compound  symmetry  system  theory  remark  result
trigonal CaSiTeO6  P312, No. 149  temperature: 300  HSE06  -  lattice thermal conductivity in its best direction at 300 K by the Boltzmann equation in HSE06 17.60 W/(m K); mean lattice thermal conductivity with one isotope of each element at 300 K by the Boltzmann equation in HSE06 14.03 W/(m K); share of the heat-carrying phonons' scattering that is by four-phonon collisions at 300 K by the Boltzmann equation in HSE06 3.5 %; free path beyond which half of the heat is carried at 300 K by the Boltzmann equation in HSE06 44.1 nm; lattice thermal conductivity along a at 300 K by the Boltzmann equation in HSE06 17.60 W/(m K); lattice thermal conductivity along b at 300 K by the Boltzmann equation in HSE06 17.60 W/(m K)
trigonal Ba4Ni3O9  P321, No. 150  -  r2SCANh  -  volume 14 Å³ per atom
InGa3N4  I-42m  carriers: electrons  PBEsol, with HSE06's band energies  -  electron mobility from full matrix elements, along the best axis 2500 cm²/(V s); electron mobility in the basal plane, where the crystal is tetragonal, trigonal or hexagonal 2500 cm²/(V s); electron mobility along c, where the crystal is tetragonal, trigonal or hexagonal 2300 cm²/(V s); weighted electron mobility, the mobility times the density-of-states mass to the power 3/2 160 cm²/(V s); momentum relaxation time of electrons 230 fs; size of the Seebeck coefficient with 10¹⁸ electrons per cm³, by that model 220 μV/K
pyrope (Mg3Al2Si3O12)  -  (110) slab  r2SCAN  -  ionization potential 6.7 eV
monoclinic Cs6Ti2O7  P2_1/c, No. 14  -  r2SCAN  -  volume 24 Å³ per atom
tetragonal GaGe2Si4As  I-42m, No. 121  -  HSE06  -  calculated least direct gap 1.18 eV
CsRb2GaOS2  P21/c  (11-1) surface  r2SCAN  -  surface energy 0.3 J/m²
SnIF  P21  -  r2SCAN  -  volume 29 Å³ per atom
orthorhombic ZrWRe2N6  Amm2, No. 38  temperature: 300  Boltzmann equation in r2SCAN  without scattering by electrons  mean lattice thermal conductivity in r2SCAN at 300 K 55.5 W/(m K); lattice thermal conductivity in its worst direction at 300 K by the Boltzmann equation in r2SCAN 23.50 W/(m K); ratio of the best direction's lattice thermal conductivity to the worst's at 300 K by the Boltzmann equation in r2SCAN 3.06
rhombohedral AgInS2  R-3m, No. 166  -  r2SCAN  -  shear modulus 21 GPa; Young's modulus 57 GPa
triclinic BiAl2SbP2TeS8  P1, No. 1  -  r2SCAN+rVV10  -  volume 29 Å³ per atom
orthorhombic Hg3In6P7Se2  Imm2, No. 44  -  r2SCAN+rVV10  -  bulk modulus 64 GPa
trigonal AcMg2Bi2  P-3m1, No. 164  (0001) slab  r2SCAN+rVV10  -  work function 3.1 eV
tetragonal DyRhGa5  P4/mmm, No. 123  -  r2SCAN  -  bulk modulus 98 GPa
ZnSb2  P21/c  -  r2SCAN  -  bulk modulus 44 GPa
tetragonal CuBe2BS4  P-42m, No. 111  -  HSE06  -  lattice thermal conductivity along a at 300 K by the Boltzmann equation in HSE06 20.76 W/(m K); lattice thermal conductivity along b at 300 K by the Boltzmann equation in HSE06 20.76 W/(m K); lattice thermal conductivity along c at 300 K by the Boltzmann equation in HSE06 21.14 W/(m K); free path beyond which half of the heat is carried at 300 K by the Boltzmann equation in HSE06 147.1 nm; mean lattice thermal conductivity with one isotope of each element at 300 K by the Boltzmann equation in HSE06 21.59 W/(m K); share of the heat-carrying phonons' scattering that is by four-phonon collisions at 300 K by the Boltzmann equation in HSE06 6.0 %